Zn4ZrSrSb4 (P2/m, No. 10), (001)-plane biaxial strain: +3%, cell clamped out of plane by PBEsol → mean nearest-neighbour distance 2.795 Å, shortest Sb–neighbor distance in the first coordination shell 2.679 Å, first-shell Sb bond distance (max.) 3.226 Å
GeBi2Sb2Se7 (P3m1, No. 156), sheared by +1.5% between the [1-100] and [0001] axes by rev-vdW-DF2 → mean nearest-neighbour distance 2.851 Å, shortest Sb–neighbor distance in the first coordination shell 2.815 Å, first-shell Sb bond distance (max.) 3.025 Å
ordered CuMnAs0.5Sb0.5 (P4mm, No. 99), +2.4% strain along [001], no Poisson relaxation by PBEsol (remark: not the ground state) → mean nearest-neighbour distance 2.567 Å, shortest Mn–neighbor distance in the first coordination shell 2.470 Å, first-shell Mn bond distance (max.) 2.966 Å
BeVN2 (P63/mmc), on the lattice of BeMnN2 by PBEsol → mean nearest-neighbour distance 1.898 Å, average distance from the V site to its 6 nearest neighbors 1.959 Å
AgNaClBr (R3m, No. 160), (0001)-plane biaxial strain: +1.5%, cell clamped out of plane by PBEsol → mean nearest-neighbour distance 2.816 Å, shortest Na–neighbor distance in the first coordination shell 2.817 Å, first-shell Na bond distance (max.) 3.008 Å
titanium orthosilicate (Cmmm, No. 65), +2% strain along [001], no Poisson relaxation by PBE → mean nearest-neighbour distance 1.854 Å, shortest Si–neighbor distance in the first coordination shell 1.831 Å, first-shell Si bond distance (max.) 1.842 Å
germanium selenide, ultrathin sheet by PBE → mean nearest-neighbour distance 2.541 Å, z_max − z_min of the atomic positions 2.599 Å, lattice constant a 3.975 Å, unit-cell edge length b 4.283 Å, average distance from the Se site to its 3 nearest neighbors 2.622 Å
Mg2CdZn3Se6 (P3m1), +1% biaxial strain in the (11-20) plane, other dimensions held by PBEsol → mean nearest-neighbour distance 2.501 Å, shortest Zn–neighbor distance in the first coordination shell 2.455 Å, first-shell Zn bond distance (max.) 2.504 Å